Calculated properties

An O atom (bonded to 2 Ga and 1 Zn; to 3 Ga and 1 Zn without the defect; 3.03 Å from the defect) at an O vacancy holding one H (charge +1; as H on metal; the missing O was bonded to 2 In and 1 Ga; nearest metals Ga at 1.9 Å, In at 2.0 Å, In at 2.4 Å, Ga at 3.3 Å and Zn at 3.4 Å) in amorphous InGaZnO4 generated with a cooling rate of 3 K/ps was studied in HSE06 on r2SCAN geometries (remark: such values missed their lab check; a learned potential made the glass), where its quadrupole coupling C_Q of ¹⁷O equals 3.35 MHz.